Computed values

r2SCAN run on α-Ga2O3 (R-3c) with Hf on 3.12% of the Ga sites (1.3×10²¹ cm⁻³), periodic array of neutral dopants, at the undoped r2SCAN lattice, no spin-orbit coupling (remark: not checked against measurements) finished: mean energy of the Hf d level in the conduction band (above the valence band edge) = 6.18 eV, bottom of the Hf d level in the conduction band (above the valence band edge) = 6.06 eV, top of the Hf d level in the conduction band (above the valence band edge) = 6.28 eV, filling of the Hf d level in the conduction band = 0.0 %, share on Hf of the Hf d level in the conduction band = 62 %
r2SCAN run on MgZnO2 (Pmc21) with 12.5% of the Zn sites occupied by Hf (2.6×10²¹ cm⁻³), long-range-ordered alloy, regularly spaced neutral dopants, constrained to the pristine r2SCAN cell, no SO coupling (remark: not checked against measurements; the host is distorted throughout the cell) finished: mean energy of the Hf d level in the conduction band (above the valence band edge) = 6.49 eV, bottom of the Hf d level in the conduction band (above the valence band edge) = 5.42 eV, top of the Hf d level in the conduction band (above the valence band edge) = 7.58 eV, filling of the Hf d level in the conduction band = 0.0 %, share on Hf of the Hf d level in the conduction band = 50 %